Calculated properties

Task: estimate the HSE06 result for an oxygen interstitial defect in silicon (most stable configuration on the diffusion path) (remark: the same calculation in r2SCAN missed its lab check).
Answer: relaxation volume (charge 0) 12.6 Å³

Q: What does HSE06 give for a vacancy on the silicon sublattice in 4H-silicon carbide (P63mc, no. 186) (most stable geometry for each charge state) (remark: not checked against measurements)?
A: The relaxation volume (charge -1, Fermi level at the valence band top) is 2.4 Å³, the relaxation volume (charge -1, Fermi level at the conduction band bottom) is 2.1 Å³, the slope of the formation energy with tensile biaxial strain in the (001) plane (charge -1, Fermi level at the valence band top) is -34 meV/% and the slope of the formation energy with tensile strain under uniaxial stress along [100] (charge -1, Fermi level at the valence band top) is -13 meV/%.

Q: What does r2SCAN give for a tungsten substitutional on hafnium complexed with an oxygen self-interstitial in monoclinic hafnium oxide (P21/c, no. 14) (most stable geometry for each charge state) (remark: not checked against measurements)?
A: The relaxation volume (charge 0) is -3.8 Å³, the slope of the formation energy with tensile biaxial strain in the (001) plane (charge 0) is 147 meV/% and the slope of the formation energy with tensile strain under uniaxial stress along [100] (charge 0) is 93 meV/%.

Task: estimate the r2SCAN result for a vacancy on the aluminum sublattice in θ-alumina (C2/m, no. 12) (most stable geometry for each charge state) (remark: a doubtful state; not checked against measurements).
Answer: relaxation volume (charge -3, Fermi level at the valence band top) -0.7 Å³, relaxation volume (charge -3, Fermi level at the conduction band bottom) -22.3 Å³, slope of the formation energy with tensile biaxial strain in the (001) plane (charge -3, Fermi level at the valence band top) 205 meV/% and slope of the formation energy with tensile strain under uniaxial stress along [100] (charge -3, Fermi level at the valence band top) -33 meV/%

Task: estimate the r2SCAN result for an indium substitutional on gallium in gallium nitride (most stable geometry for each charge state) (remark: not checked against measurements).
Answer: relaxation volume (charge 0) 7.5 Å³, slope of the formation energy with tensile biaxial strain in the (001) plane (charge 0) -144 meV/% and slope of the formation energy with tensile strain under uniaxial stress along [100] (charge 0) -49 meV/%